First-principles data

At the HSE06 with spin–orbit coupling level, NaCdSb (Pnma, #62) shows a undoped Seebeck coefficient (300 K) of -392 μV/K, a undoped Seebeck coefficient (600 K) of -268 μV/K and a undoped Seebeck coefficient (900 K) of -202 μV/K.
At the r2SCAN with spin–orbit coupling level, NaCl-type ErBi (remark: The undoped crystal's own electrons and holes change the coefficient by 10 μV/K or more up to 10²¹ per cm³ at 300 K, up to 10²¹ at 600 K and up to 10²¹ at 900 K, and the second set's often at heavier doping and lower temperature too. Those values, of which some even have their sign reversed, hang on the overlap, and on giving electrons and holes the same relaxation time. r2SCAN can close a real gap. In the DFT code and without spin-orbit coupling, HSE06 gives these bands no gap) shows a undoped Seebeck coefficient (300 K) of -6 μV/K, a undoped Seebeck coefficient (600 K) of -12 μV/K and a undoped Seebeck coefficient (900 K) of -18 μV/K.
According to r2SCAN with spin–orbit coupling, MgScRhO₄ (Imma, #74) has a undoped Seebeck coefficient (900 K) of -468 μV/K.
According to HSE06 with spin–orbit coupling, NaBeSb (P6₃/mmc, #194) has a undoped Seebeck coefficient (a, 900 K) of 255 μV/K and a undoped Seebeck coefficient (c, 900 K) of -849 μV/K.